Computed values

[r2SCAN meta-GGA] β-Y2Si2O7 (space group C2/m), +2% uniaxial strain along [001] (remark: doubtful): hole mass (harmonic mean over directions) = 2.751 m_e
[GGA-PBEsol] rhombohedral HfV (space group R-3m): formation energy = 0.39 eV/atom
[GGA-PBEsol] monoclinic MgZnSn2O6 (space group Pm), [010] axis strained uniaxially by +1.5% (remark: doubtful): hole mass (harmonic mean over directions) = 0.823 m_e
[DFT-LDA] orthorhombic Hf2ZrNbO8 (space group Pmm2), +2.4% equibiaxial strain in (010), other strain components zero: calculated band gap = 0.00 eV
[MACE-MPA-0 (machine-learned potential)] KCrS2 (space group R-3m): bulk modulus = 64 GPa
[r2SCAN+D3(BJ)] rhombohedral LiSbTe2 (space group R-3m): hole mass (harmonic mean over directions) = 0.591 m_e
[GGA-PBEsol] orthorhombic YCuOS (space group Pmm2), biaxially strained by +1.6% in the (001) plane: longest distance from S to its first shell of neighbours = 2.352 Å
[DFT-LDA] trigonal Pb6C5Ge (space group P3m1): calculated band gap = 0.00 eV